Calculated properties

[HSE06] C₁₈H₉BBrF₂N₃ (P-1): computed bandgap = 2.14 eV
[HSE06] AgNiF₃ (Pnma): computed bandgap = 3.90 eV